With LAK, we obtain for orthorhombic NiSO4 in No. 63 (remark: in its own antiferromagnetic order) a total magnetic moment per atom of 0.00 μ_B/atom.
Calculations on neighborite (NaMgF3) with r2SCANh yield a C33 of 131 GPa, a C44 of 42.6 GPa and a C66 of 49.2 GPa.